Calculated properties

We ran rev-vdW-DF2//PBE0-D3(BJ) on the gas-phase reaction MoCl4 → MoCl3 + Cl and found that its reaction enthalpy ΔrH at T = 298 K is 363.5 kJ/mol.
When the gas-phase reaction MoOF4 + SiH4 → Mo(O)HF3 + SiH3F is calculated with CCSD(T)//PBE0-D3(BJ) (remark: not checked against measurements), the reaction enthalpy ΔHr at T = 298 K is -17.9 kJ/mol.
We ran ωB97M-V//ωB97X-D3(BJ) (ωB97X-V for some structures) on the gas-phase reaction Ru(C6H6) + Si(OH)3(Si(OH)3) → Ru(Si(OH)3)2(C6H6) (second reactant: a molecular model of an oxygen vacancy, which is an Si-Si bond; surface modeled: silica) (remark: not checked against measurements; the new group bends back onto the metal, which a surface may not allow) and found that its enthalpy change of the reaction at 298 K is -284.3 kJ/mol, its Gibbs free energy of reaction at 100 °C and 1 bar is -204.0 kJ/mol, its Gibbs free energy of reaction at 200 °C and 1 bar is -181.9 kJ/mol, its Gibbs free energy of reaction at 300 °C and 1 bar is -159.9 kJ/mol and its Gibbs free energy of reaction at 400 °C and 1 bar is -138.0 kJ/mol.
When the gas-phase reaction between RhCl3 and atomic H yielding RhCl2 and HCl by abstraction is calculated with ωB97M-V//ωB97X-D3(BJ) (remark: this method missed its lab check on transition metals' reaction enthalpies; a ground state's spin is unsure), the enthalpy change of the reaction at 298 K is -244.7 kJ/mol, the Gibbs free energy of reaction at 100 °C and 1 bar is -255.6 kJ/mol, the Gibbs free energy of reaction at 200 °C and 1 bar is -258.2 kJ/mol, the Gibbs free energy of reaction at 300 °C and 1 bar is -260.5 kJ/mol and the Gibbs free energy of reaction at 400 °C and 1 bar is -262.7 kJ/mol.
When the gas-phase reaction Al(Me-amd)(CH3)2 → Al(Me-amd)(CH3) + CH3 (Me-amd: N,N'-dimethylacetamidinate) is calculated with r2SCAN-D4//PBE0-D3(BJ) (remark: not checked against measurements), the reaction enthalpy ΔrH at T = 298 K is 328.5 kJ/mol.
When the gas-phase reaction WO3 → WO2 + O is calculated with rev-vdW-DF2//PBE0-D3(BJ) (remark: not checked against measurements), the reaction enthalpy ΔrH at T = 298 K is 637.5 kJ/mol.
We ran r2SCAN-D4//ωB97X-D3(BJ) on the gas-phase reaction WCl5 + SiH(OSiH3)3 → WHCl4 + SiCl(OSiH3)3 (second reactant: a molecular model of a hydride; surface modeled: silica) (remark: not checked against measurements; strong spin-orbit coupling is left out) and found that its enthalpy change of the reaction at 298 K is -15.1 kJ/mol.
When MoCl5 + (CH3)2NNH2 → Mo(CH3N(CH3)NH)Cl4 + HCl (protonolysis, gas phase) is calculated with PBE0-D3(BJ)//ωB97X-D3(BJ) (remark: the same calculation in ωB97M-V missed its lab check on transition metals' reaction enthalpies), the enthalpy change of the reaction at 298 K is -68.7 kJ/mol.
We ran ωB97M(2)//PBE0-D3(BJ) on the gas-phase reaction V(tBu)4 → VH(tBu)3 + Me2C=CH2 (remark: not checked against measurements) and found that its reaction enthalpy ΔHr at T = 298 K is 75.4 kJ/mol.
When the gas-phase reaction TiF3 → TiF2 + F is calculated with CCSD(T)//PBE0-D3(BJ), the reaction enthalpy ΔrH at T = 298 K is 624.0 kJ/mol.
When the gas-phase reaction NCCHO → HCO + CN is calculated with ωB97M-V//PBE0-D3(BJ) (remark: not checked against measurements; unsure, as CCSD(T) disagrees), the reaction enthalpy ΔrH at T = 298 K is 456.0 kJ/mol.
When the gas-phase reaction cyclo[C(CHCH3)CHCHCHCH] → cyclo[C(CCH2)CHCHCHCH] + H2 is calculated with PBE0-D3(BJ) (remark: not checked against measurements), the reaction enthalpy ΔrH at T = 298 K is 184.2 kJ/mol and the reaction entropy at 298 K and 1 bar is 116 J/(mol K).